crystal, symmetry, method, remark, net magnetic moment [μB/atom], measured
chalcopyrite BeSnP₂, -, r²SCAN, -, 0.00, -
Pb3V2O8, C2, HSE06, -, 0.00, -
cubic Mo₃Cr intermetallic, "Fm3̄m, No. 225", r²SCAN, -, 0.08, -
T′-phase samarium cuprate, -, r²SCAN, 4f moments left out, 0.00, -
monoclinic Na₂Bi₄O₇ (sodium bismuth oxide), "C2/c, No. 15", r²SCAN, -, 0.00, -
Ti₂TlC MAX phase, -, r²SCAN, -, 0.00, -
orthorhombic Fe₃Al₂ intermetallic, "Fdd2, No. 43", r²SCAN, -, 1.46, -
orthorhombic Sr₄TlSn₃ intermetallic, "Pmm2, No. 25", r²SCAN, -, 0.00, -
monoclinic YFe₁₀Si₂ (yttrium iron silicide), "C2/m, No. 12", r²SCAN, -, 1.86, "YFe10Si2 (ThMn12 type, I4/mmm): saturation moment per atom 1.082 μB (77 K)"
hexagonal HfBeSi (hafnium beryllium silicide), "P6₃/mmc, No. 194", r²SCAN, -, 0.00, -
Ruddlesden–Popper Ba₃Sn₂O₇, -, HSE06, -, 0.00, -
monoclinic Bi₄O₄Se₃, "Cm, No. 8", r2SCAN+rVV10, -, 0.00, -
tetragonal Hf₂Cd intermetallic, "I4/mmm, No. 139", r²SCAN, -, 0.00, -
monoclinic Pt₃Ag₄ intermetallic, "C2/m, No. 12", r²SCAN, -, 0.00, -
tetragonal LiSbS, "P4/nmm, No. 129", HSEsol, -, 0.00, -
monoclinic gadolinium molybdate, -, r2SCAN+U, the magnetic order is undecided, 0.82, -
orthorhombic Al₂Te₂Se, "Imm2, No. 44", r2SCAN+rVV10, -, 0.00, -
cubic K₂Te (potassium telluride), "Fm3̄m, No. 225", HSE06, -, 0.00, -
trigonal Mg₂In₂SeS₄, "P3̄m1, No. 164", vdW-DF3-opt2, -, 0.00, -
rhombohedral RbLi₆NbO₆ (rubidium lithium niobium oxide), "R3̄m, No. 166", HSE06, -, 0.00, -
Sc2S3-type lutetium(III) selenide, -, r²SCAN, -, 0.00, -
orthorhombic Sr₄Ru₃O₁₂ (strontium ruthenium oxide), "Pmn2₁, No. 31", r²SCAN, -, 0.12, -
rhombohedral HgTiS₂ (mercury titanium sulfide), "R3̄m, No. 166", r2SCAN+rVV10, -, 0.00, -
tetragonal AgIn₃As₂S₂, "P4̄m2, No. 115", r2SCAN+rVV10, -, 0.00, -